Simulation summary

BaSi (Cmcm), +3% biaxial strain in the (001) plane by PBE+D3(BJ)+SOC -> density of states within about 0.2 eV of the Fermi energy 0.385 states/eV per atom
MnFeNi (I4mm), +2.25% uniaxial strain along [001], other dimensions held by DFT-PBEsol (remark: not the ground state) -> density of states within about 0.2 eV of the Fermi energy 1.430 states/eV per atom, Fermi-surface average of v_F 2.193 10⁵ m/s, spin polarisation of the electronic states near the Fermi level 48.14 %, largest atomic spin magnetic moment 2.323 μ_B